crystal  symmetry  system  functional  result  experimental value
In5GaSb6  Pm  Sn substituting for In (site 5 of 5), 20% Sn  DFT (PBEsol)  lattice constant a 7.965 Å; lattice constant b 4.658 Å; lattice constant c 11.10 Å; mean distance from the doped site to its 4 nearest neighbours 2.890 Å; change in volume per atom 1.980 %  -
L21 Ru₂AlTi  -  niobium-for-aluminum substitution, dopant: Nb, 25%  r2SCAN meta-GGA  lattice constant a 6.100 Å; mean distance from the doped site to its 8 nearest neighbours 2.643 Å; change in volume per atom 2.179 %  -
hexagonal MgB₂  -  -  DFT (PBE)  lattice constant a 3.076 Å; lattice constant c 3.516 Å; density 2.647 g/cm³; mean distance to the nearest neighbour 2.017 Å; shortest distance between two atoms 1.776 Å  a = 3.086, c = 3.522 Å (hexagonal), density = 2.57 g/cm³
Mo₄S₅Te₃  No. 156  phosphorus-for-sulfur substitution (site 1 of 5), 1 out of 20  r²SCAN+D3(BJ)  lattice constant a 3.302 Å; lattice constant c 25.90 Å; mean distance from the doped site to its 3 nearest neighbours 2.433 Å; change in volume per atom -0.345 %  -
HfZr₃O₈  No. 115  -  DFT (PBEsol)  lattice constant a 3.578 Å; lattice constant c 10.33 Å  -
IrRh2Sn  I4/mmm  -  DFT (PBEsol)  lattice constant a 3.963 Å; lattice constant c 7.641 Å; density 14.30 g/cm³; mean distance to the nearest neighbour 2.752 Å; shortest distance between two atoms 2.752 Å  -
In3Al2P3As2  R3m  -  DFT (PBEsol)  lattice constant a 4.092 Å; lattice constant c 50.31 Å; density 4.378 g/cm³; mean distance to the nearest neighbour 2.471 Å; shortest distance between two atoms 2.358 Å  -
Co₃Ge₂  No. 187  -  DFT (PBEsol)  lattice constant a 3.883 Å; lattice constant c 4.803 Å; density 8.529 g/cm³; mean distance to the nearest neighbour 2.308 Å; shortest distance between two atoms 2.242 Å  -
Si  No. 141  with +1% equibiaxial strain applied parallel to (001)  DFT (PBEsol)  lattice constant a 3.881 Å; lattice constant c 5.390 Å  -
GeSb₂SeTe₃  No. 160  -  rev-vdW-DF2  lattice constant a 4.219 Å; lattice constant c 40.61 Å; density 6.190 g/cm³; mean distance to the nearest neighbour 2.936 Å; mean spacing of the layers 13.54 Å  -
pyrargyrite Ag₃SbS₃  -  lead-for-antimony substitution, 1 out of 4  DFT-LDA  lattice constant a 10.39 Å; lattice constant c 9.140 Å; mean distance from the doped site to its 3 nearest neighbours 2.701 Å; change in volume per atom -0.494 %  -
Mo2CuAl5  P4/mmm  -  DFT (PBE)  lattice constant a 3.779 Å; lattice constant c 8.284 Å  -